{"formula": "a-In–Ga–Zn–O with cation ratio In:Ga:Zn = 1:2:1", "case": "Ga atom (bonded to 5 O; 3.65 Å from the defect) at an O vacancy holding one H (charge -1; as H on metal; the missing O was bonded to 1 In, 2 Ga and 1 Zn; nearest metals Ga at 1.6 Å, In at 1.8 Å, Ga at 2.1 Å, Zn at 2.6 Å and Zn at 3.6 Å)", "xc": "r2SCAN meta-GGA", "remark": "such values missed their lab check; a learned potential made the glass; metals trap two of the electrons, and in HSE06 such forms are almost never as stable as charge +1", "quadrupole coupling C_Q of ⁷¹Ga [MHz]": 26.6, "field-gradient asymmetry η": 0.11}
{"formula": "InGaZnO4 (amorphous, quench rate = 3 K/ps)", "case": "Ga atom (bonded to 4 O; 2.67 Å from the defect) at an O vacancy (charge +2; the missing O was bonded to 1 In, 1 Ga and 2 Zn; nearest metals Zn at 2.2 Å, In at 2.5 Å, Ga at 2.7 Å, Zn at 3.0 Å and In at 3.5 Å)", "xc": "HSE06 on r²SCAN geometries", "remark": "such values missed their lab check; a learned potential made the glass; includes a lasting rearrangement of the glass", "quadrupole coupling C_Q of ⁷¹Ga [MHz]": -27.5}
{"formula": "amorphous In-Ga-Zn oxide (In:Ga:Zn = 1:4:1)", "case": "Ga atom (bonded to 6 O at 1.91 to 2.16 Å), defect-free, quenched sample 1", "xc": "r2SCAN meta-GGA", "remark": "such values missed their lab check; a learned potential made the glass", "quadrupole coupling C_Q of ⁷¹Ga [MHz]": -9.3, "field-gradient asymmetry η": 0.53}
{"formula": "indium gallium oxide (amorphous, 1 In per 1 Ga)", "case": "Ga atom (bonded to 4 O; 3.23 Å from the defect) at an O vacancy holding one H (charge -1; as H on metal; the missing O was bonded to 2 In and 1 Ga; nearest metals In at 1.8 Å, In at 2.1 Å, Ga at 2.1 Å, In at 3.7 Å and Ga at 3.7 Å)", "xc": "LAK on r²SCAN geometries", "remark": "such values missed their lab check; a learned potential made the glass; metals trap two of the electrons, and in HSE06 such forms are almost never as stable as charge +1", "quadrupole coupling C_Q of ⁷¹Ga [MHz]": -18.8}